Computed values

compound, symmetry, method, volume [Å³/atom]
tetragonal yttrium platinum bismuth phosphide (YPt7Bi2P2), "I4/mmm, #139", r2SCAN, 19.6
Cs3NaCe3Te8, R-3m, r2SCAN+rVV10, 42.2
Ni2MnPtO8, P2/m, r2SCAN+U, 9.6
tetragonal intermetallic NiCu12Zn3, "P4/mmm, #123", r2SCAN, 11.7
triclinic C16H11NO2, "P-1, #2", r2SCAN+rVV10, 9.3
orthorhombic strontium cobalt niobium oxide (Sr4CoNbO8), "Cmmm, #65", r2SCAN+U, 13.4
Sr2MgSbO6, Fm-3m, r2SCAN, 12.8
monoclinic sodium strontium neptunium telluride (NaSr2NpTe4), "P2/m, #10", r2SCAN+rVV10, 34.7
monoclinic sodium manganese indium chloride (NaMn2InCl6), "C2/c, #15", r2SCAN+U+rVV10, 26.4
rhombohedral gold indium silicide (Au6In2Si), "R-3m, #166", r2SCAN, 19.4
orthorhombic intermetallic Ba3Ca4Sn4, "Immm, #71", r2SCAN, 36.7
tetragonal potassium radium chromium fluoride (KRa2Cr2F11), "I4/mmm, #139", r2SCAN+U, 17.4
cubic intermetallic TiFePtGa, "F-43m, #216", r2SCAN, 14.0
tetragonal intermetallic TaNbNiRh, "P4mm, #99", r2SCAN, 15.2
tetragonal intermetallic CaY2In, "P4/mmm, #123", r2SCAN, 29.7
WPt5Cu4, P4/mmm, r2SCAN, 13.8
monoclinic Cs2ZrI4Cl2, "C2/m, #12", r2SCAN+rVV10, 39.1
Zr2ON2, C2, r2SCAN, 12.9
C13H20BrNO4, P-1, r2SCAN+rVV10, 8.8
Nd4Bi3, I-43d, r2SCAN+rVV10, 32.0
monoclinic copper tantalum selenide (CuTa2Se6), "C2/m, #12", r2SCAN+rVV10, 22.2
Cs2BiPuO6, Fm-3m, r2SCAN+U, 17.2
tetragonal silver scandium selenide (AgScSe2), "P-42_1m, #113", r2SCAN, 21.9
Ca2Ir3PdAs4, P-4m2, r2SCAN, 18.4
D023 HfAl3, -, r2SCAN, 16.9
tetragonal intermetallic Zr3TiZn4, "P4/mmm, #123", r2SCAN, 17.6
rhombohedral YInTeS, "R3m, #160", r2SCAN+rVV10, 29.7
orthorhombic intermetallic Ta14NbRu, "Cmmm, #65", r2SCAN, 17.7
hexagonal sodium strontium aluminum phosphide (Na3Sr3AlP4), "P6_3mc, #186", r2SCAN+rVV10, 25.3
Cu6AmO8Cl, Fm-3m, r2SCAN, 12.4
monoclinic Ag2HgGeSe3S, "Cm, #8", r2SCAN+rVV10, 24.9
rhombohedral strontium silver fluoride (SrAg6F8), "R-3, #148", r2SCAN, 15.6